r²SCAN+rVV10 gives the band of the bend of CH bonded to two C and Ru (mixed with the Si-O stretch of OH bonded to Ru and Si; the 5th highest in wavenumber of 5 such; 6 modes per cell) at the reacting site before the step O-Ru(C5H5)* + H2O + H2O → O-Ru(OH)* + CpH + H2O (earlier: RuCp2 binds at O-H and loses Cp as CpH) on hydroxylated α-cristobalite SiO₂(101) (single silanols, 4.9 OH/nm²) (1.6 nm² surface cell) a portion of the band attributable to the stated motion of 72 %.